Simulation summary

Calculations on Ti at an interstitial site (Ti_i) in zincblende AsGa [F-43m, cubic] (charge +1, spin 3/2, about Td symmetry, nucleus: Ga with 4 As at 2.39 to 2.53 Å and 1 Ti at 2.63 Å, 2.63 Å from the atom with the most spin, mean of 4 alike) with PBEsol on HSE06 geometries yield a Voronoi spin population of the atom of 0.061 electrons.

With DD-PBE0 on HSE06 geometries, we obtain for Ag replacing Si (Ag_Si) in zincblende GeSi [F-43m, cubic] (an ordered alloy, charge -1, spin 1, about C3v symmetry, nucleus: Si with 4 Ge at 2.39 to 2.41 Å, 3.9 Å from the atom with the most spin, mean of 6 alike) (remark: the ground state is unsure) a Voronoi spin population of the atom of 0.041 electrons.

Calculations on Co on Ge's site in diamond-cubic Ge [Fd-3m] (at the measured lattice, charge 0, spin 1/2, about C3v symmetry, nucleus: Co with 4 Ge at 2.35 to 2.38 Å, part of the defect and with the most spin) with PBEsol on HSE06 geometries (remark: another electronic state than HSE06's; may be spin-contaminated) yield a Voronoi spin population of the atom of 0.920 electrons.

Calculations on the Nb–S complex (Nb_Hf–S_O) in monoclinic HfO2 (charge -1, spin 1, on the O site with 3 Hf at a mean 2.08 Å, about C1 symmetry, nucleus: Hf with 7 O at 2.05 to 2.26 Å, 3.31 Å from the atom with the most spin) with DD-PBE0 on HSE06 geometries yield a Voronoi spin population of the atom of 0.009 electrons.

Calculations on the Al–vacancy complex (Al_La–V_O) in A-type La2O3 (charge -2, spin 1, on the O site with 4 La at a mean 2.39 Å, about C1 symmetry, nucleus: La with 7 O at 2.32 to 2.73 Å, 6.76 Å from the atom with the most spin) with DD-PBE0 on HSE06 geometries (remark: the ground state is unsure; probably depends on the cell's size) yield a Voronoi spin population of the atom of 0.008 electrons.

With r2SCAN on HSE06 geometries, we obtain for the F–Ge complex (F_C–Ge_Si) in 4H-CSi [P63mc, hexagonal] (4H polytype, charge 0, spin 1/2, on the hexagonal site of Si and the quasi-cubic site of C, about C1 symmetry, nucleus: C with 4 Si at 1.83 to 1.88 Å, 1.83 Å from the atom with the most spin) a Voronoi spin population of the atom of 0.032 electrons.

Calculations on the La–N complex (La_Zr–N_O) in zircon-type O4SiZr (charge 0, spin 1, about Cs symmetry, nucleus: Si with 3 O at 1.58 to 1.60 Å and 1 N at 1.79 Å, 1.79 Å from the atom with the most spin) with PBEsol on HSE06 geometries (remark: the ground state is unsure) yield a Voronoi spin population of the atom of 0.003 electrons.

Calculations on Ir at an interstitial site (Ir_i) in β-N4Si3 (charge +2, spin 1/2, about Ci symmetry, nucleus: Si with 4 N at 1.72 to 1.81 Å, 3.45 Å from the atom with the most spin, mean of 2 alike) with PBEsol on HSE06 geometries yield a Voronoi spin population of the atom of 0.000 electrons.